TiRu2MoN4 (P-3m1), under an applied pressure of 6 GPa by BLYP → density of electronic states g(E) within roughly 0.2 eV on either side of the Fermi level 0.808 states/eV per atom
CrV2MoO6 (R3), biaxial ε∥ = -2.4%, (0001) plane by AM05 → density of electronic states g(E) within roughly 0.2 eV on either side of the Fermi level 0.578 states/eV per atom, spin polarization near EF -12.21 %, highest spin magnetic moment among all atomic sites 1.801 Bohr magnetons
Ba2IrO4 (I4/mmm), biaxial ε∥ = +2%, (001) plane by WC → density of electronic states g(E) within roughly 0.2 eV on either side of the Fermi level 0.605 states/eV per atom
Cu7Cd (Fm-3m), +0.75% uniaxial strain along [001] by MS-PBEl → density of electronic states g(E) within roughly 0.2 eV on either side of the Fermi level 0.314 states/eV per atom
HfCo2Ni2Al3 (P-4m2) by TASK → density of electronic states g(E) within roughly 0.2 eV on either side of the Fermi level 0.678 states/eV per atom
Ag5Pd3Al (Imm2), biaxial ε∥ = +2.4%, (010) plane by MS2 → density of electronic states g(E) within roughly 0.2 eV on either side of the Fermi level 0.312 states/eV per atom
V5Se4 (I4/m), biaxial ε∥ = +0.75%, (001) plane by r2SCAN meta-GGA (remark: doubtful: the average over energy may be far from the value at the Fermi level itself, and can even change the other way) → density of electronic states g(E) within roughly 0.2 eV on either side of the Fermi level 0.690 states/eV per atom
Ti6C (P-31m) by MS2 → density of electronic states g(E) within roughly 0.2 eV on either side of the Fermi level 0.711 states/eV per atom